We ran LAK on NiCu2AuSn2 (space group I4mm, tetragonal) and found that its average volume per atom is 17.3 Å^3/atom.
When bismuth antimonide (BiSb) (space group P2/c, monoclinic) ((001) biaxial strain, ε = -1%) is calculated with PBEsol, the average volume per atom is 31.7 Å^3/atom.